Calculated properties

r2SCAN+D3(BJ)-ATM run on (001) Ti2TaNb8 surface (space group C2/m), slab thickness = 12.3 Å finished: electron work function = 3.7 eV
HSE06 run on HfTa2Nb2 (space group R-3m), (10-10) surface, 10.9 Å film finished: electron work function = 3.6 eV
HSE06 run on (100) ordered InAs0.5Sb0.5 surface (space group P4/nmm), slab thickness = 8.5 Å (remark: doubtful) finished: electron work function = 4.5 eV
r2SCAN+SOC run on (11-20) Hf6InN surface (space group R-3), slab thickness = 8.4 Å finished: electron work function = 3.7 eV
HSE06 run on (100) Ta4Al5 surface (space group I4/mmm), slab thickness = 8.8 Å finished: electron work function = 3.9 eV
LDA run on (10-10) SrPdIn surface (space group P-62m), slab thickness = 19.6 Å finished: electron work function = 2.8 eV
HISS run on (001) YCo2In surface (space group Pmma), slab thickness = 7.1 Å (remark: doubtful) finished: electron work function = 4.1 eV
r2SCAN+SOC run on (110) HfAuIn surface (space group I4/mmm), slab thickness = 4.8 Å finished: electron work function = 4.3 eV
HSE06 run on (001) Sc2InN surface (space group Cmcm), slab thickness = 11.2 Å finished: electron work function = 3.3 eV
BLYP run on V2Mo13 (space group P-1), (100) surface, 10.2 Å film finished: electron work function = 3.3 eV
MVS run on (110) ordered Hf0.5Zr0.375Ti0.125 surface (space group Pmn21), slab thickness = 10.6 Å finished: electron work function = 3.5 eV
r²SCAN run on (110) MgSc2Co surface (space group P4/mmm), slab thickness = 6.6 Å finished: electron work function = 3.6 eV
LDA run on MnSnS4 (space group P2/m), sheet, 2-layer slab finished: electron work function = 6.4 eV
r2SCAN+SOC run on YTi2Al4 (space group I4/mmm), (100) surface, 10.3 Å film finished: electron work function = 4.5 eV
rev-vdW-DF2 run on (110) RhPt surface (space group I41/amd), slab thickness = 9.5 Å finished: electron work function = 5.3 eV
HSE12s run on Nb2Co7, (001) film, thickness of about 12 Å, with substitution of the outermost Co by Cu (remark: doubtful) finished: electron work function = 4.6 eV
LDA run on (110) Ti5Ru3 surface (space group P4/mmm), slab thickness = 8.6 Å finished: electron work function = 4.1 eV
rev-vdW-DF2+U run on DyTiGe, (001) film, thickness of about 8 Å, with substitution of the outermost Dy by Sc finished: electron work function = 3.5 eV
LDA run on NiAl2, (100) film, around 13 Å thick, {111} surface in the parent cubic setting, substitutional Ga on the outermost Al sites finished: electron work function = 4.7 eV
HSE06 run on (010) V3B4 surface (space group Immm), slab thickness = 7.5 Å finished: electron work function = 4.6 eV
optB86b-vdW run on Mn2Ga2Se5 (space group P-3m1), sheet, 2-layer slab (remark: not the ground state) finished: electron work function = 4.2 eV
GGA-PBEsol run on ScBiTe3, neutral vacant scandium site (Va_Sc) in a sheet, periodic cell with 35 atoms (remark: doubtful) finished: electron work function = 5.8 eV
HISS run on (110) Sr2PdAg surface (space group P4/mmm), slab thickness = 10.6 Å finished: electron work function = 2.5 eV
HISS run on Sc2Ni2Zn, (010) film, about 8 Å thick (on the ordered crystal's own axes), with Ir for the outermost Ni finished: electron work function = 3.8 eV